compound, symmetry, functional, result
Y4TiO4Se4, #12, HSE06 with spin–orbit coupling, undoped Seebeck coefficient at 600 K in the density-of-states scattering model -202 μV K⁻¹; undoped Seebeck coefficient at 900 K in the density-of-states scattering model -393 μV K⁻¹
BaSrSi4O4N4, P1, r²SCAN, Raman shift Δν̃ of the most intense peak 397 cm^-1; percentage of the total Raman spectral area in the strongest line 18; scattering efficiency per unit path length and solid angle of the strongest Raman peak 26 ×10⁻⁹ per cm per sr; Raman scattering efficiency dS/dΩ summed over all modes 140 ×10⁻⁹ per cm per sr; mean optical dielectric constant 3.38